Calculated properties

Compound & System & Method & Remark & Result \\
\hline
α-cristobalite SiO2(101) surface with a single-silanol density of 4.9 nm⁻² & reaction O-Co(C5H5)* + H2O → O-Co(OH)* + CpH (co-reactant's ligand exchange; following O-H* + CoCp2 → O-Co(C5H5)* + CpH; the grafted Co is bonded to one O and one OH of the surface), surface supercell of 1.63 nm² & r2SCAN+rVV10 & its electronic state is in doubt; the reference surface isn't in its lowest form; the reference surface relaxed to a lower form & change in activation energy on including ZPE, with the adsorbed state as the initial state -0.18 eV; ZPE contribution to the adsorption energy of the precursor state before reaction 0.15 eV \\
H-passivated Si(001)-(2×1) & reaction Si2H6(g) + H* → SiH3* + SiH4(g) (exchange with a surface group; the molecule's Si atom gives one of its own H atoms to the leaving group, and takes the surface's) at a surface Si atom, surface supercell of 2.36 nm² & r2SCAN+rVV10 & - & change in activation energy on including ZPE, with the adsorbed state as the initial state -0.05 eV; ZPE(TS) − ZPE(separated reactants) -0.01 eV; ZPE contribution to the adsorption energy of the precursor state before reaction 0.04 eV; change in zero-point energy from the separated reactants to the separated products -0.01 eV \\
H-covered Si(001)-2×1 & reaction GaCl3(g) + H* → GaCl2* + HCl(g) (exchange with a surface group; the two bonds swap partners) at a surface Ge atom next to Si, 2.36 nm² cell & r2SCAN+rVV10 & - & change in activation energy on including ZPE, with the adsorbed state as the initial state -0.09 eV; ZPE(TS) − ZPE(separated reactants) -0.08 eV; ZPE contribution to the adsorption energy of the precursor state before reaction 0.01 eV; change in zero-point energy from the separated reactants to the separated products -0.04 eV \\